We ran ωB97X-D3(BJ) on the reactant complex of the gas-phase ligand exchange SnCl2 + Si(CH3)3(N(CH3)2) → Sn(N(CH3)2)Cl + SiCl(CH3)3 (singlet) and found that its interatomic distance R(Sn-Cl) for the bond cleaved during the reaction is 2.40 Å, its MBO of the Sn–Cl bond that breaks in the reaction is 0.84, its interatomic distance R(Si-N) for the bond cleaved during the reaction is 1.81 Å, its MBO of the Si–N bond that breaks in the reaction is 0.83, its Sn–N separation for the bond created by the reaction is 2.39 Å and its Mayer bond order of the Sn–N bond formed in the reaction is 0.35.